DFT results

Formula, Symmetry, Method, Result
CaZnF4, Cmc21, r2SCAN meta-GGA, average QTAIM atomic volume of Ca 12.3 Å³; average QTAIM atomic volume of Zn 8.7 Å³; average QTAIM atomic volume of F 13.9 Å³
orthorhombic Ga₂Co₃Ge, Cmmm, r2SCAN meta-GGA, average QTAIM atomic volume of Co 11.6 Å³; average QTAIM atomic volume of Ga 11.4 Å³; average QTAIM atomic volume of Ge 12.7 Å³